First-principles data

| compound | case | method | remark | result |
|---|---|---|---|---|
| gas-phase reaction Ti(C6H6)2 → Ti(C6H6) + C6H6 | - | optB88-vdW//PBE0-D3(BJ) | not checked against measurements; a ground state's spin is unsure | reaction enthalpy at 298 K 318.4 kJ/mol |
| gaseous InHI2 | name: hydridodiiodoindium | ωB97X-D3(BJ) | - | zero-point energy 0.203 eV |
| a free-standing (001) film of 8 cation layers cut from α-PbO2-type (Pbcn) GeO2 | indexed on a 4.3 × 5.3 × 4.8 Å cell, bare | r²SCAN+rVV10 | the same calculation in HSE06 missed its lab check; the k-mesh can miss a band edge | ionisation energy (from the bulk band edge, mean of both faces) 8.11 eV |
| amorphous-phase Ga₂O₃ | O atom (bonded to 3 Ga at 1.86 to 1.95 Å) (the 2nd highest in coupling of 3 such), defect-free, quenched sample 1 | HSE06 on r²SCAN geometries | such values missed their lab check; a learned potential made the glass | quadrupole coupling C_Q of ¹⁷O 5.98 MHz |